The recoil ejection of AlCl from the surface of a-Al2O3 with OH (reconstructed), OH → Cl at 5.4 nm⁻² (kick along the outward normal to the group fragment of 1 Al and 1 Cl as a whole with ligands that it shared with its neighbours, which has 3 Al-O and 1 Cl-Al bonds to the surface and whose Al lies 3.80 Å below the highest atom, 1.11 nm² cell at 0 K, one trajectory after a recoil of 28.84 eV) was studied in r²SCAN molecular dynamics (remark: a learned potential made the glass), where its force pulling the fragment of 1 Al and 1 Cl back (at 47.98 fs) equals 2.02 eV/Å, its force pulling the fragment of 1 Al and 1 Cl back (at 56.17 fs) equals 1.70 eV/Å, its force pulling the fragment of 1 Al and 1 Cl back (at 64.92 fs) equals 1.14 eV/Å, its force pulling the fragment of 1 Al and 1 Cl back (at 73.92 fs) equals 0.72 eV/Å, its force pulling the fragment of 1 Al and 1 Cl back (at 84.36 fs) equals 0.46 eV/Å and its force pulling the fragment of 1 Al and 1 Cl back (at 94.08 fs) equals 0.33 eV/Å.